Calculations on Ir on Ge's site in rutile GeO2 (P42/mnm) (charge 0, spin 1/2, about D2h symmetry, nucleus: Ir with 6 O at 1.94 to 1.97 Å, part of the defect and with the most spin) with HSE (remark: transition-metal guests' couplings missed their lab check; much of the isotropic part may be the PAW potential's error; the PAW potential made test molecules' isotropic parts too large; the orbital term is left out, and may be large; the isotropic part lacks core polarization; in a test radical the isotropic part was over 25% off the all-electron value) yield a principal value of A(¹⁹³Ir) with the smallest absolute value of -51.7 MHz, an intermediate-magnitude principal value of the ¹⁹³Ir hyperfine tensor of -53.6 MHz and a largest-magnitude principal value of the ¹⁹³Ir hyperfine tensor of -120 MHz. Calculations on the Ir_Zn defect in zincite (ZnO) (charge 0, spin 3/2, about C3v symmetry, nucleus: Ir with 4 O at 2.13 to 2.15 Å, part of the defect and with the most spin) with HSE (remark: transition-metal guests' couplings missed their lab check; much of the isotropic part may be the PAW potential's error; the PAW potential made test molecules' isotropic parts too large; the orbital term is left out, and may be large; the isotropic part lacks core polarization; in a test radical the isotropic part was over 25% off the all-electron value) yield a principal value of A(¹⁹³Ir) with the smallest absolute value of -93.1 MHz, an intermediate-magnitude principal value of the ¹⁹³Ir hyperfine tensor of -95.9 MHz and a largest-magnitude principal value of the ¹⁹³Ir hyperfine tensor of -95.9 MHz.